DFT results

Calculations on the (10-1) surface plane of Sr6Te3SeS2 in C2/m (outermost layer Sr6Te3SeS2, subsurface Sr6Te3SeS2) with r²SCAN+rVV10 yield a surface energy γ of 0.5 J/m^2.
With r²SCAN with HSE06 band edges, we obtain for As on the S site (As_S) in AgPS in Pnma (growth conditions most conducive to defect formation) a defect formation energy at mid-gap of 0.80 eV.